| Crystal | Space group | System | Functional | Remark | Result |
|---|---|---|---|---|---|
| Ag5Se | P-62m | (10-10) surface, 8.7 Å film | rMS-RPBEl | doubtful | density of electronic states g(E) within roughly 0.2 eV on either side of the Fermi level 0.228 states/eV per atom |
| HfZr$_2$N(11-20) slab | No. 166 | 9.6 Å film | HLE17 | - | density of electronic states g(E) within roughly 0.2 eV on either side of the Fermi level 1.085 states/eV per atom |
| Y$_2$Mo$_2$Ge$_2$C | - | (100)-oriented film, about 9 Å thick (on the ordered crystal's own axes), with Cr for the outermost Mo | LDA | - | density of electronic states g(E) within roughly 0.2 eV on either side of the Fermi level 0.698 states/eV per atom; spin polarization P close to the Fermi level 15.70 %; largest single-site spin moment (m$_{max}$) 2.492 μ_B |
| IrRhCoNi(11-20) slab | No. 160 | 3.9 Å film | r2SCAN | - | density of electronic states g(E) within roughly 0.2 eV on either side of the Fermi level 1.145 states/eV per atom; spin polarization P close to the Fermi level -19.00 %; largest single-site spin moment (m$_{max}$) 2.227 μ_B |
| HfTiSe2Te2 | Cm | sheet, 2 layers | rVV10 | - | density of electronic states g(E) within roughly 0.2 eV on either side of the Fermi level 0.280 states/eV per atom |
| PtPd$_2$Cu | No. 63 | - | PBEsol | - | density of electronic states g(E) within roughly 0.2 eV on either side of the Fermi level 1.498 states/eV per atom |
| LaRhSi2 | P21/m | - | HSEsol+SOC | - | density of electronic states g(E) within roughly 0.2 eV on either side of the Fermi level 0.472 states/eV per atom |
| V4WRu | Cmmm | - | r2SCAN+SOC | - | density of electronic states g(E) within roughly 0.2 eV on either side of the Fermi level 0.486 states/eV per atom |